First-principles data

ordered W<sub>0.75</sub>Mo<sub>0.25</sub>O<sub>3</sub> (P4/mmm), strained +2.25% in shear between [100] and [001] by PET-MAD-S 1.6 (machine-learned potential) => total energy per atom referenced to zero strain 1.368 meV/atom, τ<sub>shear</sub> 1.430 GPa
Ca<sub>2</sub>SnO<sub>4</sub> (Pbam), under uniaxial strain of -1.5% in the [001] direction, other dimensions fixed by GGA-PBE => total energy per atom referenced to zero strain 2.289 meV/atom, uniaxial stress (+ tensile, − compressive) -3.700 GPa
ZrSe<sub>2</sub>, atomically thin sheet, -1.2% uniaxial strain along the shortest lattice vector by GFN1-xTB (tight binding) => total energy per atom referenced to zero strain 0.909 meV/atom, uniaxial stress (tension positive) -0.556 N/m
Li<sub>4</sub>NbO<sub>4</sub> (I4/m), under uniaxial strain of +1.5% in the [100] direction, other dimensions fixed by MACE-MPA-0 (machine-learned potential) => total energy per atom referenced to zero strain 0.876 meV/atom, uniaxial stress (+ tensile, − compressive) 1.663 GPa
MoWO6 (P4mm), +3% uniaxial strain along [100] by PET-MAD-S 1.6 (machine-learned potential) => total energy per atom referenced to zero strain 7.882 meV/atom, uniaxial stress (+ tensile, − compressive) 6.066 GPa
H2YGaO4 (Pm), -2% biaxial strain in the (001) plane by PET-MAD-S 1.6 (machine-learned potential) => total energy per atom referenced to zero strain 4.981 meV/atom, half-trace of the in-plane stress tensor (compression negative) -4.305 GPa
Cu3S2Se (P-6m2), +2.4% uniaxial strain along [0001], other dimensions held by SevenNet-l3i5 (machine-learned potential) => total energy per atom referenced to zero strain 4.453 meV/atom, uniaxial stress (+ tensile, − compressive) 3.229 GPa
CuAu-ordered Ga<sub>0.5</sub>Al<sub>0.5</sub>N, strained +1.5% in shear between [110] and [001] by WC => total energy per atom referenced to zero strain 1.236 meV/atom, τ<sub>shear</sub> 2.381 GPa
Pb2ZrNbO6 (P4/mmm), +3% uniaxial strain along [110], other dimensions held by GGA-PBEsol (remark: doubtful) => total energy per atom referenced to zero strain 9.123 meV/atom
CoNi2Cu (P4mm), -1% biaxial strain in the (001) plane by EAM (force field) => total energy per atom referenced to zero strain 1.413 meV/atom, half-trace of the in-plane stress tensor (compression negative) -2.076 GPa
Mg2InGa3O8 (R-3m), -1.6% biaxial strain in the (0001) plane by GGA-PBEsol => total energy per atom referenced to zero strain 6.252 meV/atom, half-trace of the in-plane stress tensor (compression negative) -5.482 GPa
MoCu5 (R-3c), +3% biaxial strain in the (0001) plane by EAM (force field) => total energy per atom referenced to zero strain 9.708 meV/atom, half-trace of the in-plane stress tensor (compression negative) 3.809 GPa